MoZn3 [Pm-3m] was studied in linear response in r2SCAN, where its electron-phonon coupling constant λ equals 0.11.
ZrRhCu [Pnma] was studied in linear response in r2SCAN, where its electron-phonon coupling constant λ equals 0.45.